DFT-r2SCAN run on GaPO2S2 (C2, No. 5) finished: n(Ga 4s) per atom summed over filled states = 0.8, band center ε_4s − E_VBM of occupied Ga states = -7.69 eV, n(Ga 4p) per atom summed over filled states = 1.0, band center ε_4p − E_VBM of occupied Ga states = -4.69 eV, n(P 3p) per atom summed over filled states = 1.4, band center ε_3p − E_VBM of occupied P states = -5.79 eV
DFT-r2SCAN run on VMo3Ga2C2 (P3m1) finished: bulk elastic modulus = 197 GPa
r2SCAN+rVV10 run on Rb2AuInBr6 (P1) finished: average Bader volume per Rb atom = 29.4 Å³, average Bader volume per Au atom = 29.3 Å³, average Bader volume per In atom = 15.6 Å³, average Bader volume per Br atom = 37.7 Å³
r2SCAN+rVV10 run on C9H9CrNO7 (Cc, No. 9) finished: m_e* = 4.20 mₑ
r2SCAN+rVV10 run on Mg2P2Se6 (R-3, No. 148) finished: closest P–Se contact distance = 2.19 Å, closest Mg–Se contact distance = 2.74 Å
DFT-HSE06 run on ThSe2 (Pnma) finished: theoretical minimum direct band gap = 1.23 eV, bandgap calculated with spin–orbit coupling (SOC) = 1.03 eV, theoretical direct band gap with SOC = 1.03 eV
r2SCAN+rVV10 run on MoW2Te6 (P3m1, No. 156) finished: in-plane (ab) hole effective mass = 0.57 mₑ, m_h* (∥ c) = 16 mₑ
DFT-r2SCAN run on Y2Ti4Al3C3 (C2/c) finished: n(Y 4d) per atom summed over filled states = 2.1, n(Ti 3d) per atom summed over filled states = 2.7, Ti 3d-band center vs. E_F (occupied states) = -2.21 eV, n(Al 3p) per atom summed over filled states = 2.5, Al 3p-band center vs. E_F (occupied states) = -2.60 eV, n(C 2p) per atom summed over filled states = 3.3
r2SCAN+rVV10 run on Cd3Se2S (Cc, No. 9) finished: K/G = 3.81, P-wave velocity V_P = 3.79 km s⁻¹, v_t = 1.67 km s⁻¹, Debye-averaged speed of sound = 1.89 km s⁻¹, characteristic Debye temperature Θ = 187 K, theoretical minimum κ_L = 0.44 W/mK
DFT-r2SCAN run on Zn2TeO3F2 (Pnma, No. 62) finished: linear pressure coefficient of E_g = 3.0 meV/GPa, theoretical change in band gap per unit volumetric strain = -0.24 eV, theoretical direct-gap volume deformation potential a_V = -0.93 eV, K = 81.2 GPa
r2SCAN+U run on SrCuZn(PO4)2 (P-1) finished: closest P–O contact distance = 1.51 Å, closest Cu–O contact distance = 1.93 Å, closest Zn–O contact distance = 1.96 Å, closest Sr–O contact distance = 2.51 Å
DFT-r2SCAN run on Am2FrF8 (C2/m, No. 12) finished: μ_0M = 0.70 T, electron spin polarisation at ε_F = 100 %